{"formula": "4H-SiC", "sg": "P63mc", "case": "Sc on Si's site next to Ti on Si's site, 4H polytype, charge 0, spin 1/2, on the quasi-cubic site of Si and the quasi-cubic site of Si, about C1 symmetry, nucleus: Ti with 4 C at 1.93 to 2.02 Å, part of the defect, 5.13 Å from the atom with the most spin", "xc": "PBEsol on HSE06 geometries", "local spin population from Voronoi analysis [electrons]": 0.000}
{"formula": "bare β-Si3N4(0001)", "case": "F atom (in C2F3; bonded to C; F-C 1.31 Å) of reacted hexafluorobutadiene (split into C2F3 (on N and Si), C2F2 (on N and Si) and F (on Si)), coverage 0.67 per nm²", "xc": "HSE06 ΔSCF on r2SCAN+rVV10 geometries", "remark": "its lab check passed, but had no case like this; the surface is metastable, as it has a lower form; other products may be lower; less sure, as electrons probably drifted into a level that the hole pulls down", "F 1s core-level binding energy (CLBE, from the surface's pre-adsorption vacuum level, aligned to one measured peak) [eV]": 693.80}